Computed values

1. AgBaSb [P6₃/mmc, #194], (101̄1) face, terminated by half a plane of Ba over Ag, from the bulk band edges: HSE06 electron affinity 1.97 eV
2. hexagonal germanium oxide, Hf_{Ge}-P_{Ge} complex: HSE06 (remark: the host may rearrange around Hf_Ge–P_Ge(-1)) metastable (−1/0) thermodynamic transition level above the valence band edge 4.76 eV, metastable (−1/0) thermodynamic transition level below the conduction band edge 0.71 eV
3. Co₄Fe₃Ge₂ [P3̄m1, #164], (011̄3) face, terminated by Co4Fe3Ge2 over Co4Fe3Ge2: r²SCAN E_surf 1.97 J/m2
4. Fe₂SrOS₂ [Pmmn, #59], (031) face, terminated by half a plane of O over 2 S, from the bulk band edges: r²SCAN E_vac − E_VBM 4.51 eV